{"formula": "the reaction Ir(EtCp)(cod)* → Ir(EtCp)* + cod* on Ir(211) precovered with 7.7 O per nm²", "case": "1.82 nm² cell, cod: 1,5-cyclooctadiene", "xc": "harmonic transition-state theory on optB88-vdW//rev-vdW-DF2", "remark": "the same calculation in rev-vdW-DF2 missed its lab check on clean surfaces' barriers; any barrier to entering the layer is left out; may be too fast, as any rise to the separated fragments isn't counted", "log10 of the reactive sticking coefficient at 300 °C, neglecting site blocking by the layer": 0.0}
{"formula": "dissociation of adsorbed CH3CH2I into adsorbed C2H5 and I on CH2CHCH2-precovered Mo(110) (2.7 CH2CHCH2 per nm²)", "case": "lateral cell area: 1.12 nm²", "xc": "harmonic transition-state theory on optB88-vdW//rev-vdW-DF2", "remark": "the same calculation in rev-vdW-DF2 missed its lab check on clean surfaces' barriers; any barrier to entering the layer is left out", "log10 of the reactive sticking coefficient at 300 °C, neglecting site blocking by the layer": 0.0}
{"formula": "the reaction CH3CH2OH* → CH2CH2OH* + H* on Rh(111) precovered with 3.0 CH2CHCH2 per nm²", "case": "1.01 nm² cell", "xc": "harmonic transition-state theory on rev-vdW-DF2", "remark": "this method missed its lab check on clean surfaces' barriers; any barrier to entering the layer is left out", "log10 of the reactive sticking coefficient at 300 °C, neglecting site blocking by the layer": -5.9}
{"formula": "dissociation of adsorbed NH3 into adsorbed NH2 and H on Ru(10-15) at an EtCp precoverage of 1.8 nm⁻²", "case": "lateral cell area: 1.69 nm²", "xc": "harmonic transition-state theory on RPBE//rev-vdW-DF2", "remark": "any barrier to entering the layer is left out", "log10 of the reactive sticking coefficient at 300 °C, neglecting site blocking by the layer": -7.9}
{"formula": "formation of SiH2Cl* and H* from SiH3Cl* on the Ni/Si-terminated NiSi(111) slab with Ni preadsorbed at an areal density of 7.8 nm⁻²", "case": "lateral cell area: 1.16 nm²", "xc": "harmonic transition-state theory on rev-vdW-DF2", "remark": "this method missed its lab check on clean surfaces' barriers; the saddle is mainly another motion than the bond's breaking", "log10 of the reaction probability per incident gas molecule at 300 °C": 0.0}
{"formula": "the reaction Al(CH3)3* → Al(CH3)2* + CH3* on Al-terminated RuAl(100) precovered with 14.9 F per nm²", "case": "1.07 nm² cell", "xc": "harmonic transition-state theory on rev-vdW-DF2", "remark": "this method missed its lab check on clean surfaces' barriers; the surface itself rearranges; any barrier to entering the layer is left out", "log10 of the reactive sticking coefficient at 300 °C, neglecting site blocking by the layer": -4.5}
{"formula": "dissociation of adsorbed Si2H6 into SiH3SiH2* and H* on Si-terminated Mo3Si(110) bearing 3.0 CO per nm²", "case": "lateral cell area: 1.35 nm²", "xc": "harmonic transition-state theory on optB88-vdW//rev-vdW-DF2", "remark": "the same calculation in rev-vdW-DF2 missed its lab check on clean surfaces' barriers; the saddle has no imaginary mode on a rigid slab", "log10 of the reactive sticking coefficient at 300 °C, neglecting site blocking by the layer": 0.0}
{"formula": "reaction SiH3CH3* → CH3* + SiH3* on Ni-terminated δ-Ni2Si(100) (axes b < a < c) precovered with 2.9 CH2CHCH2 per nm²", "case": "lateral cell area: 1.05 nm²", "xc": "harmonic transition-state theory on rev-vdW-DF2", "remark": "this method missed its lab check on clean surfaces' barriers; the barrier may be too high, as the path starts above the reactants' lowest state; the layer rearranges into a higher form than its reference, and a lower one may exist; an earlier saddle may be higher", "log10 of the reactive sticking coefficient at 300 °C, neglecting site blocking by the layer": -4.6}